Calculated properties

a-In-Zn-O (cation ratio In:Zn = 1:1), nearest metal to an H on metal at an O vacancy holding two H (charge 0) by HSE06 on r2SCAN geometries (remark: such values missed their lab check, which had only other elements; a learned potential made the glass; some sites aren't minima in HSE06; some sites include a lasting rearrangement of the glass) -> size of the quadrupole coupling C_Q of ¹¹⁵In (mean over 8 sites where that is In) 261 MHz, size of the quadrupole coupling C_Q of ¹¹⁵In (lowest of 8 sites where that is In) 108 MHz, size of the quadrupole coupling C_Q of ¹¹⁵In (highest of 8 sites where that is In) 413 MHz, scatter (1σ) of the size of the quadrupole coupling C_Q of ¹¹⁵In (over 8 sites where that is In) 94 MHz
the gas-phase ligand exchange GeCl3CH3 + Al(CH3)3 → GeCl2(CH3)2 + Al(CH3)2Cl by ωB97M-V//ωB97X-D3(BJ) (remark: not checked against measurements) -> activation enthalpy at 298 K (from separated reactants, singlet path) 50.9 kJ/mol
monoclinic Ga₂O₃, Liᵢ-Be(Ga) complex, charge +1, spin 1/2, on the Ga site with 4 O at a mean 1.84 Å, about Cs symmetry, nucleus: Ga with 5 O at 1.82 to 1.99 Å and 1 Li at 2.36 Å, 2.35 Å from the atom with the most spin by HSE06 (remark: the isotropic part lacks core polarization) -> principal ⁶⁹Ga hyperfine value (smallest in size) -85.0 MHz, principal ⁶⁹Ga hyperfine value (middle in size) -91.6 MHz, principal ⁶⁹Ga hyperfine value (largest in size) -92.2 MHz
surface reaction H₂(ads) + O(ads) → OH(ads) + H(ads) on Ru(101̄5) bearing 8.9 preadsorbed O per nm², simulation cell of 1.35 nm² in the surface plane by rev-vdW-DF2 (remark: this method missed its lab check on clean surfaces' barriers; the layer rearranges into a higher form than its reference, and a lower one may exist; the search may have missed a lower arrangement of the layer) -> activation barrier from the separately adsorbed reactants 0.46 eV
the aqueous cleavage of the Si-N bond of Si(SiH3)(NH2)2-NHSiH3 (a cluster model of silicon-rich nitride) by water (helped by H3PO4), 3 further explicit waters, etchant at 1 mol/L, associative path by ωB97M-V/SMD//B3LYP-D4 (remark: this method missed its lab check; probably overstates the barrier, as another protonated group would leave first; another of the molecules may react from a side branch more easily; ωB97M-V's Si-N barriers are far below those from measured etch rates) -> Gibbs energy barrier at 25 °C (largest rise from the reactants or any minimum reached first) 46.2 kJ/mol, log10 of the Eyring rate per bond in s⁻¹ (25 °C, 1 mol/L of etchant) 4.7
S replacing Ir at the coincidence interface of IrAl(110) with O-terminated α-quartz SiO₂(0001), 1 solute per 1.27 nm², 10:6 surface unit cell match, twist angle 0°, SiO₂ strain 1.4% and -0.6% by PBEsol (remark: the same calculation in r2SCAN missed its lab check; an idealized interface, with no sites tried inside the SiO2; the partner has distorted; the fracture surfaces are metastable; the conductor would break within itself first; the bare oxygen-rich face may have a lower form) -> Rice-Wang change in the work of separation per solute atom (negative if embrittling) (solute on the IrAl fracture surface) -2.14 eV
Cu(hfac)(cod)* → Cu(cyclo[CCH₂CH₂CHCHCH₂CH₂CH])(hfac)* + H* on Al-terminated θ-CuAl₂(001) at 3.8 C₂H₅ per nm² precoverage, 1.83 nm² cell, cod: 1,5-cyclooctadiene, hfac: hexafluoroacetylacetonate by rev-vdW-DF2 (remark: the barrier may be too high, as the path starts above the reactants' lowest state; the surface itself rearranges; the layer rearranges into a higher form than its reference, and a lower one may exist) -> C-H distance in the transition state (breaking bond) 1.45 Å, magnitude of the transition state's imaginary frequency (rigid slab) 1098 cm-1, net Bader charge on the adsorbate in the transition state -2.64 e, zero-point correction to the forward barrier -0.21 eV
a-Ga-Zn-O (cation ratio Ga:Zn = 1:2), O atom (bonded to 2 Ga and 1 Zn at 1.81 to 2.08 Å), quenched sample no. 7, free of defects by LAK on r2SCAN geometries (remark: such values missed their lab check; a learned potential made the glass; the sign means little, as η is near 1) -> quadrupole coupling C_Q of ¹⁷O -4.45 MHz